PET-OMAD-S (machine-learned potential) predicts that Pt3Ti5Si8 in Pm has a lowest optical phonon at the zone centre (negative if imaginary) of 52.74 cm⁻¹.

PET-OMAD-S (machine-learned potential) gives Ag3InSe2 in Pmmm a lowest optical phonon at the zone centre (negative if imaginary) of -70.49 cm⁻¹.

PBE predicts that SnZnTi2 in Pmmm has a lowest optical phonon at the zone centre (negative if imaginary) of 103.8 cm⁻¹.

PET-OMat-S (machine-learned potential) predicts that Ni2Pt3Fe in Pmmm has a lowest optical phonon at the zone centre (negative if imaginary) of 38.06 cm⁻¹.

PBEsol gives PtCuAl2 in P3m1 a lowest optical phonon at the zone centre (negative if imaginary) of 72.86 cm⁻¹.

MACE-MPA-0 (machine-learned potential) gives Cu3SSe2 in Cmcm a lowest optical phonon at the zone centre (negative if imaginary) of 23.76 cm⁻¹.

PET-MAD-S 1.6+D3(BJ) (machine-learned potential) predicts that LiNbO3-type lithium tantalate (+1.5% uniaxial deformation along [11-20]) has a lowest optical phonon at the zone centre (negative if imaginary) of 142.7 cm⁻¹.

PET-OMat-S (machine-learned potential) predicts that Ni2FePt in R3m has a lowest optical phonon at the zone centre (negative if imaginary) of 71.06 cm⁻¹.

PBE gives type-VIII clathrate silicon (+2.4% uniaxial deformation along [001]) a lowest optical phonon at the zone centre (negative if imaginary) of 118.1 cm⁻¹ and a mean electronic relative permittivity of 12.12. Experimentally, unstrained Si (Fd-3m) has an electronic permittivity of 11.9 (optical frequency).

SevenNet-l3i5 (machine-learned potential) predicts that TiHfPb2O6 in P4mm has a lowest optical phonon at the zone centre (negative if imaginary) of 39.62 cm⁻¹.

PET-MAD-S 1.6 (machine-learned potential) gives HfTiGe2 in Pmma a lowest optical phonon at the zone centre (negative if imaginary) of -33.50 cm⁻¹.

PBEsol gives ZnCdSSe in Pmc21 (+1.2% uniaxial deformation along [010]) a lowest optical phonon at the zone centre (negative if imaginary) of 35.64 cm⁻¹.

GFN1-xTB (tight binding) gives Al2GaAs3 in P3m1 (under biaxial strain of +1.2% in the (0001) plane) a lowest optical phonon at the zone centre (negative if imaginary) of 44.43 cm⁻¹.

PBEsol gives Ru4SiGe3 in R3 a lowest optical phonon at the zone centre (negative if imaginary) of 126.5 cm⁻¹.

MACE-MPA-0 (machine-learned potential) gives BaAg4SrO4 in C2 a lowest optical phonon at the zone centre (negative if imaginary) of 30.87 cm⁻¹.

PBEsol gives SnHfO4 in Cmmm (at 2.5 GPa) a lowest optical phonon at the zone centre (negative if imaginary) of 111.0 cm⁻¹ and a mean electronic relative permittivity of 4.495.